Simulation summary

Task: estimate the RPBE result for Al3Sc(111)/WC-type TaN(0001) CSL heterointerface (N-terminated TaN) with interstitial O (one solute atom per 0.87 nm², matched at 1:4 surface cells, rotated by 0°, TaN strained by -1.6% and -1.6%) (remark: the same calculation in r2SCAN missed its lab check; an idealized interface, with no sites tried inside the TaN; the fracture surfaces are metastable; the conductor would break within itself first).
Answer: Rice-Wang change in work of separation per solute atom, solute on the TaN fracture surface (negative if embrittling) 0.44 eV